Computed values

crystal	space group	method	result	experiment
Sc3SeS2	P63/mmc, No. 194	r2SCAN meta-GGA	density 4.14 g/cm³; energy above competing phases 28 meV/atom; states at Fermi level 0.63 per eV per atom	-
Sr5Nb4O15	P-3m1	r2SCAN meta-GGA	density 5.45 g/cm³; energy above competing phases 15 meV/atom; cohesive energy 6.42 eV/atom	Sr5Nb4O15 (phase not stated): density = 5.49 g/cm³ (from XRD lattice parameters)
MgGeTeO6	P42nm, No. 102	r2SCAN meta-GGA	density 5.75 g/cm³; energy above competing phases 6 meV/atom; cohesive energy 4.55 eV/atom	-
Zn5TeSe4	I-4m2, No. 119	r2SCAN+rVV10	density 5.44 g/cm³; energy above competing phases 14 meV/atom; cohesive energy 2.93 eV/atom	-
SnVTiC	P63mc, No. 186	r2SCAN+rVV10	density 6.78 g/cm³; energy above competing phases 21 meV/atom; cohesive energy 5.87 eV/atom; states at Fermi level 0.54 per eV per atom	-
Pd7Fe	I4/mmm, No. 139	r2SCAN+rVV10	density 11.48 g/cm³; energy above competing phases 5 meV/atom; cohesive energy 4.60 eV/atom; states at Fermi level 0.72 per eV per atom	-
calcium hydride bromide	P4/nmm, No. 129	optB86b-vdW	density 3.49 g/cm³; energy above competing phases -41 meV/atom	density = 3.41 g/cm³ (PbFCl type)
Y2Sc2O	P4/mmm	r2SCAN meta-GGA	density 4.31 g/cm³; energy above competing phases 82 meV/atom; cohesive energy 5.04 eV/atom; states at Fermi level 1.04 per eV per atom	-